Calculated properties

Q: What does PBEsol (partly with r²SCAN force constants) + T-matrix and Boltzmann transport give for the Cr_{C} defect in 3C-silicon carbide (Q = +2 e, N_unpaired = 2, Cr shifted off the lattice site (quasi-interstitial with adjacent vacancy), free-carrier scattering omitted, N_defect = 1 x 10^20 cm^-3) (remark: the same calculation in r2SCAN missed its lab check on dopants that give free carriers; leaves out scattering by the defect's spin or reorientation; from a small supercell, whose images affect the defect strongly; the force constants are rough; sensitive to a small gap between the defect's levels)?
A: The mean phonon-defect scattering rate at 2 THz (mass perturbation only) is 0.17 ns⁻¹, the mean phonon-defect scattering rate at 3 THz (mass perturbation only) is 1.0 ns⁻¹, the mean phonon-defect scattering rate at 4 THz (mass perturbation only) is 4.5 ns⁻¹, the mean phonon-defect scattering rate at 6 THz (mass perturbation only) is 61 ns⁻¹, the mean phonon-defect scattering rate at 8 THz (mass perturbation only) is 90 ns⁻¹ and the mean phonon-defect scattering rate at 12 THz (mass perturbation only) is 44 ns⁻¹.

Task: estimate the r²SCAN + T-matrix and Boltzmann transport result for the Ce_{Ga} defect in β-gallium(III) oxide (C2/m, No. 12) (octahedral Ga site, +1 charge state, free-carrier scattering neglected, defect concentration 1×10²⁰ cm⁻³) (remark: this method missed its lab check on dopants that give free carriers).
Answer: mean phonon-defect scattering rate at 1.5 THz (mass perturbation only) 0.56 ns⁻¹, mean phonon-defect scattering rate at 2 THz (mass perturbation only) 2.6 ns⁻¹, mean phonon-defect scattering rate at 3 THz (mass perturbation only) 29 ns⁻¹, mean phonon-defect scattering rate at 4 THz (mass perturbation only) 40 ns⁻¹ and mean phonon-defect scattering rate at 6 THz (mass perturbation only) 20 ns⁻¹

Task: estimate the HSE06 (partly with r²SCAN force constants) + T-matrix and Boltzmann transport result for the Zr_{Ga} defect in rhombohedral indium gallium zinc oxide (ZnInGaO4) (R3m, No. 160) (ordered host, 1×10²⁰ defects per cm³ in charge state +1, excluding free-carrier scattering) (remark: the same calculation in r2SCAN missed its lab check on dopants that give free carriers; the real, disordered material conducts heat much less well).
Answer: mean phonon-defect scattering rate at 1.5 THz (mass perturbation only) 0.052 ns⁻¹